Calculations on Zr6As2O [C2/m] with DFT-r2SCAN yield a CIELAB lightness L* of 78, an a* coordinate in CIELAB color space of -2, a colour coordinate b* of 2 and a chroma (C*<sub>ab</sub>) of 3.
Calculations on LaRh<sub>2</sub>Ga [R-3m] with DFT-r2SCAN yield a real part of the relative permittivity at 633 nm of 0.65 and an imaginary part of the dielectric function at 633 nm of 23.
With DFT-HSE06, we obtain for C<sub>9</sub>H<sub>11</sub>Cd<sub>2</sub>NO<sub>13</sub> [P-1] a computed minimum direct band gap of 4.48 eV and a computed band-gap energy (incl. SOC) of 4.34 eV.
With DFT-r2SCAN, we obtain for Nb6InSb [Pm-3] a magnetic moment at the Nb site of 0.05 Bohr magnetons.
Calculations on NbO<sub>2</sub> [C2] with DFT-r2SCAN yield a computed bandgap energy of 0.00 eV. In the lab, NbO2 (I41/a) shows a band gap of 0.88 eV.
With DFT-r2SCAN, we obtain for Ag<sub>2</sub>PdSn [F-43m] a mean Ag Bader volume of 16.9 Å3, a mean Pd Bader volume of 18.2 Å3 and a mean Sn Bader volume of 18.7 Å3.
With r²SCAN+U, we obtain for Fe2Ti3Sn(PO4)6 [P1] a μ_0M_s of 0.16 T.
With DFT-r2SCAN, we obtain for LaIrAuAl<sub>5</sub> [Imm2] a computed bandgap energy of 0.00 eV.
Calculations on Y<sub>5</sub>MgAg<sub>6</sub> [Immm] with DFT-r2SCAN yield an interband ε<sub>2</sub> at 3 eV of 6.9 and an interband ε<sub>2</sub> at 5 eV of 5.3.
Calculations on C<sub>12</sub>H<sub>19</sub>NO<sub>6</sub> [P2<sub>1</sub>] with r²SCAN+rVV10 yield a number of electrons in occupied 2p states per C atom of 2.6, a normalized first moment of the occupied C 2p projected density of states about the VBM of -5.46 eV, a number of electrons in occupied 1s states per H atom of 0.6, a normalized first moment of the occupied H 1s projected density of states about the VBM of -5.73 eV, a number of electrons in occupied 2p states per O atom of 4.5 and a normalized first moment of the occupied O 2p projected density of states about the VBM of -4.37 eV.
Calculations on LaAu(CO<sub>3</sub>)<sub>2</sub> [C2/c] with DFT-r2SCAN yield an electron density-of-states effective mass of 1.6 m₀, an effective density of states for electrons at room temperature of 5.1e+19 cm^-3, a splitting between the lowest and second-lowest conduction bands of 0.24 eV, an effective mass of a hole (m*<sub>h</sub>) of 10 m₀, a DOS effective mass m*<sub>DOS</sub> (holes) of 12 m₀ and an effective density of states in the valence band at room temperature of 1e+21 cm^-3.
With DFT-r2SCAN, we obtain for WMn<sub>2</sub>B [Cmcm] a plasma frequency of 2.88 eV, a r.m.s. Fermi speed of 2.79 ×10⁵ m/s, a ρλ of 17.5 ×10⁻¹⁶ Ω m², a ħω_p,min of 2.07 eV, a plasma frequency along the direction where it is highest of 3.68 eV and a ρλ along the most favorable axis of 11.5 ×10⁻¹⁶ Ω m².
Calculations on Gd<sub>3</sub>N<sub>2</sub>S [P-3m1] with DFT-r2SCAN yield a V<sub>zz</sub> at the N nucleus of 0.30 ×10²¹ V/m², a N quadrupolar asymmetry parameter η<sub>Q</sub> of 0.00, a magnitude of C<sub>Q</sub>(N) of 0.147 MHz, a highest ν<sub>NQR</sub>(N) of 0.110 MHz, a V<sub>zz</sub> at the S nucleus of 1.77 ×10²¹ V/m² and a S quadrupolar asymmetry parameter η<sub>Q</sub> of 0.00.
Calculations on Ca<sub>2</sub>MgPd<sub>3</sub>Sb<sub>4</sub> [P-4m2] with DFT-r2SCAN yield a small-sphere absorption in water over the 400–700 nm range of 17 μm²/μm³ and a small-sphere absorption in water over the 700–1350 nm range of 9.1 μm²/μm³.
With DFT-r2SCAN, we obtain for MgTi<sub>2</sub>V [P4/mmm] a CIELAB lightness L* of 77, an a* coordinate in CIELAB color space of 1, a colour coordinate b* of -2 and a chroma (C*<sub>ab</sub>) of 2.
Calculations on Y<sub>8</sub>NTe<sub>3</sub>S<sub>3</sub> [R-3m] with r²SCAN+rVV10 yield a bare intraband plasma frequency ħω_p of 2.21 eV, a minimum Drude plasma frequency over polarization directions of 1.05 eV, a lowest bulk plasmon energy of 16.21 eV, a solar absorptance α<sub>s</sub> (opaque) of 52 %, a VLT (10 nm film) of 44 % and a bandwidth of hyperbolic dispersion of 0.00 eV.
With r²SCAN+rVV10, we obtain for RbTl2In3Cl6 [C2/m] a number of electrons in occupied 4p states per Rb atom of 6.0, a normalized first moment of the occupied Rb 4p projected density of states about the VBM of -10.19 eV, a number of electrons in occupied 6s states per Tl atom of 1.9, a normalized first moment of the occupied Tl 6s projected density of states about the VBM of -4.04 eV, a number of electrons in occupied 6p states per Tl atom of 0.8 and a number of electrons in occupied 5s states per In atom of 1.9.
With r²SCAN+rVV10, we obtain for CaAgSb [P63mc] a ΔE<sub>f</sub> of -0.80 eV/atom.
With DFT-r2SCAN, we obtain for Ca<sub>3</sub>Cu<sub>6</sub>Sn<sub>5</sub> [Immm] a 3d-projected local density of states at the Fermi level per eV per calcium atom of 0.36, a 3d-projected local density of states at the Fermi level per eV per copper atom of 0.12, a 5s-projected local density of states at the Fermi level per eV per tin atom of 0.046 and a 5p-projected local density of states at the Fermi level per eV per tin atom of 0.49.
With DFT-r2SCAN, we obtain for MgIr<sub>2</sub>B<sub>2</sub> [I4/mmm] an avg. Im ε<sub>inter</sub> for λ from 800 to 2500 nm of 9.8.
Calculations on CaPd2P2 [P4/nmm] with DFT-r2SCAN yield a ρ × λ (worst axis) of 29.8 ×10⁻¹⁶ Ω m².
With DFT-r2SCAN, we obtain for Ca<sub>3</sub>Ga<sub>3</sub>N<sub>5</sub> [P-1] a computed minimum direct band gap of 2.25 eV.
Calculations on La<sub>2</sub>Pd<sub>3</sub>Al<sub>4</sub>Sn [P-4m2] with DFT-r2SCAN yield a reflectivity for light of wavelength 450 nm of 51 %, a reflectivity for light of wavelength 550 nm of 55 %, a reflectivity for light of wavelength 633 nm of 53 % and a reflectivity for light of wavelength 650 nm of 53 %.
With r²SCAN+rVV10, we obtain for C5H7Cl4N2Sb [P21/c] a number of electrons in occupied 5s states per Sb atom of 1.9, a normalized first moment of the occupied Sb 5s projected density of states about the VBM of -7.10 eV, a number of electrons in occupied 5p states per Sb atom of 1.7, a normalized first moment of the occupied Sb 5p projected density of states about the VBM of -3.51 eV, a number of electrons in occupied 2p states per C atom of 2.8 and a normalized first moment of the occupied C 2p projected density of states about the VBM of -5.14 eV.
With DFT-r2SCAN, we obtain for Ni2AuZn8 [C2/m] a bare intraband plasma frequency ħω_p of 6.65 eV, a minimum Drude plasma frequency over polarization directions of 5.47 eV, a lowest bulk plasmon energy of 13.05 eV, a localised surface plasmon Q factor (−ε<sub>1</sub>/ε<sub>2</sub>) for 633 nm light of 0.37, a solar absorptance α<sub>s</sub> (opaque) of 30 % and a VLT (10 nm film) of 18 %.
Calculations on C<sub>16</sub>H<sub>12</sub>FeN<sub>8</sub> [C2/c] with r²SCAN+rVV10 yield a ΔE<sub>f</sub> of 0.05 eV/atom.
Calculations on Y3ZnAl3Si2 [P-62m] with DFT-r2SCAN yield a number of electrons in occupied 4d states per Y atom of 2.3, a normalized first moment of the occupied Y 4d projected density of states about E<sub>F</sub> of -2.56 eV, a number of electrons in occupied 3d states per Zn atom of 9.9, a normalized first moment of the occupied Zn 3d projected density of states about E<sub>F</sub> of -8.14 eV, a number of electrons in occupied 3p states per Al atom of 2.3 and a normalized first moment of the occupied Al 3p projected density of states about E<sub>F</sub> of -3.52 eV.
Calculations on Pd<sub>6</sub>GeBi [P4/mmm] with DFT-r2SCAN yield a 4d-projected local density of states at the Fermi level per eV per palladium atom of 0.28, a 4s-projected local density of states at the Fermi level per eV per germanium atom of 0.020, a 4p-projected local density of states at the Fermi level per eV per germanium atom of 0.37, a 6s-projected local density of states at the Fermi level per eV per bismuth atom of 0.040 and a 6p-projected local density of states at the Fermi level per eV per bismuth atom of 0.65.
With DFT-r2SCAN, we obtain for TaV<sub>2</sub>Co<sub>5</sub> [I4/mmm] a magnetic moment at the Ta site of -0.15 Bohr magnetons and a magnetic moment at the V site of 0.55 Bohr magnetons.
Calculations on MgBe2TeO6 [C2/c] with DFT-r2SCAN yield a VB1–VB2 splitting of 0.17 eV.
Calculations on SrCu2In3 [Cmcm] with DFT-r2SCAN yield a bandwidth of hyperbolic dispersion of 0.00 eV and an avg. Im ε<sub>inter</sub> for λ from 800 to 2500 nm of 37.
Calculations on CH<sub>3</sub>O<sub>3</sub>PSn [P2<sub>1</sub>/c] with r²SCAN+rVV10 yield a 44 component of the elastic stiffness tensor in Voigt notation of 10.1 GPa, a 55 component of the elastic stiffness tensor in Voigt notation of 25.0 GPa, a 66 component of the elastic stiffness tensor in Voigt notation of 7.8 GPa, a 15 component of the elastic stiffness tensor in Voigt notation of 8.3 GPa, a 25 component of the elastic stiffness tensor in Voigt notation of 0.5 GPa and a 35 component of the elastic stiffness tensor in Voigt notation of 7.2 GPa.